DFT results

Q: What does optB88-vdW//rev-vdW-DF2 give for an adlayer of Cp on Al-terminated Ni2Al3(10-11) (1.21 nm² cell) (remark: not checked against measurements)?
A: The mean formation energy per adsorbate (0.8 per nm², against CH4(g) and H2(g)) is 4.22 eV, the mean formation energy per adsorbate (1.7 per nm², against CH4(g) and H2(g)) is 4.34 eV, the mean formation energy per adsorbate (2.5 per nm², against CH4(g) and H2(g)) is 4.49 eV, the mean formation energy per adsorbate (3.3 per nm², against CH4(g) and H2(g)) is 4.72 eV, the mean formation energy per adsorbate (4.1 per nm², against CH4(g) and H2(g)) is 5.09 eV and the mean formation energy per adsorbate (5.0 per nm², against CH4(g) and H2(g)) is 5.45 eV.

Q: What does rev-vdW-DF2 give for the reaction IrCp(CO)2* → IrCp(CO)* + CO* on Ir(211) precovered with 7.7 CO per nm² (1.82 nm² cell) (remark: this method missed its lab check on clean surfaces' barriers)?
A: The energy of the transition state relative to the gas-phase reactant is -2.85 eV and the energy of the transition state less that on the clean surface, both relative to the gas is 1.98 eV.

Task: estimate the HSE06 result for a Mn(Al) center in α-aluminum oxide (R-3c) (charge +1, spin 3/2, about C3 symmetry, nucleus: O with 3 Al at 1.88 to 2.02 Å and 1 Mn at 1.92 Å, 1.92 Å from the atom with the most spin, mean of 3 alike).
Answer: principal ¹⁷O hyperfine value (smallest in size) -1.44 MHz, principal ¹⁷O hyperfine value (middle in size) -3.33 MHz, principal ¹⁷O hyperfine value (largest in size) 5.64 MHz and core-polarization part of the isotropic ¹⁷O hyperfine coupling -1.10 MHz

Q: What does PBEsol give for the band of the Mo-O stretch of O bonded to Mo (one mode per cell) at the reacting site before the step O-MoOCl3* + NH3 → O-MoOCl2(NH2)* + HCl (earlier: MoOCl4 binds at O-H and loses Cl as HCl) on alpha-cristobalite SiO2 (101) surface carrying 4.9 × 10¹⁴ single silanols/cm² (cell area 1.6 nm²) (remark: such values missed their lab check in r2SCAN+rVV10)?
A: The harmonic wavenumber is 1038 cm-1.

Q: What does HSE06 on r2SCAN+rVV10 geometries give for a free-standing HfO2 slab (parent phase: tetragonal P42/nmc, orientation: (101), cation layers: 3) (indexed with a = 3.6 Å, b = 3.6 Å, c = 5.2 Å, no adsorbates) (remark: not checked against measurements; it may have no barrier to the lower form; only metastable)?
A: The surface energy (mean of both faces) is 1.19 J/m², the energy relative to the bulk monoclinic (P21/c) phase is 708.2 meV per cation and the magnitude of the difference between its faces' vacuum levels is 0.00 eV.

Task: estimate the HSE06 result for Pt on Al's site in wurtzite AlN (P63mc) (charge 0, spin 3/2, about C3v symmetry, nucleus: N with 3 Al at 1.87 to 1.88 Å and 1 Pt at 2.09 Å, 2.09 Å from the atom with the most spin, mean of 3 alike).
Answer: isotropic ¹⁴N hyperfine coupling a 7.49 MHz, axial ¹⁴N hyperfine coupling b (A∥ = a + 2b) 3.14 MHz, quadrupole coupling eQVzz/h of ¹⁴N 2.56 MHz, field-gradient asymmetry η 0.01, net spin on the atom (in its Voronoi cell) 0.293 electrons and net s spin on the atom (in its PAW sphere) 0.011 electrons

Task: estimate the r²SCAN result for a Ga atom (bonded to 5 O; to 4 O without the defect; 3.39 Å from the defect) at an O vacancy (charge +2; the missing O was bonded to 2 Ga and 1 Zn; nearest metals Ga at 2.3 Å, Ga at 2.5 Å, Ga at 2.6 Å, Zn at 3.1 Å and Ga at 3.4 Å) in amorphous Ga-Zn oxide (Ga:Zn = 2:1) (remark: such values missed their lab check; a learned potential made the glass).
Answer: quadrupole coupling C_Q of ⁷¹Ga -20.6 MHz and field-gradient asymmetry η 0.32

Task: estimate the r²SCAN result for an O atom (bonded to 3 In and 1 Ga; 2.65 Å from the defect) at interstitial H (charge -1; as H on metal; nearest metals In at 1.8 Å, Ga at 2.3 Å, Ga at 2.5 Å, In at 3.0 Å and In at 3.1 Å) in amorphous In-Ga oxide (In:Ga = 1:2) (remark: not checked against measurements; a learned potential made the glass; usually not the lowest form at this charge; without the cell's charged background, about 0.2 eV higher per unit of positive charge; with the core hole its sign may differ).
Answer: initial-state O 1s binding-energy shift (relative to its element's mean in the defect-free film) 0.07 eV and initial-state O 1s binding-energy shift (relative to the same atom without the defect) -0.51 eV

Q: What does optB88-vdW//rev-vdW-DF2 give for the reaction Rh(C2H4)(acac)* → Rh(acac)* + C2H4* on Rh(100) (acac: acetylacetonate) (remark: this method puts whole depositions too far uphill)?
A: The reaction energy (each species adsorbed separately) is 0.19 eV.

Task: estimate the harmonic transition-state theory on RPBE//rev-vdW-DF2 result for the surface reaction SiFI3(a) → SiI3(a) + F(a) on the Si termination of HfSi(210) (unit cell axes b < c < a) (remark: an adsorbate has partly split; it probably has a faster way to split).
Answer: log10 of the forward rate constant in s⁻¹ (200 °C) -1.6, log10 of the forward rate constant in s⁻¹ (300 °C) 0.8, log10 of the forward rate constant in s⁻¹ (400 °C) 2.6 and log10 of the backward rate constant in s⁻¹ (300 °C, per site at unit coverages) -3.9

Task: estimate the r2SCAN+rVV10 result for the etch step OH(g) → OH (on the site's own Si and its neighbour Si), with the surface's Si-Si parted (the first reaction of OH• near the Si-Si back bond of (*Si)(*SiH)2Si(OH)) on Si(110) with one H on each top Si atom (1.25 nm² surface cell) (remark: not checked against measurements).
Answer: reaction energy (from the separated reactants to the product) -2.11 eV

Task: estimate the rev-vdW-DF2//r2SCAN+rVV10 result for the reaction Sr* + 2 F* + 2 Ga(NMe2)3(g) → Sr vacancy + Sr(NMe2)2(g) + 2 GaF(NMe2)2(g) at a top Sr atom (originally bonded to 7 F) on SrF2 surface with (111) orientation (1.29 nm² surface cell) (remark: r2SCAN+rVV10 missed its lab check on which materials etch).
Answer: overall reaction energy per atom removed 8.14 eV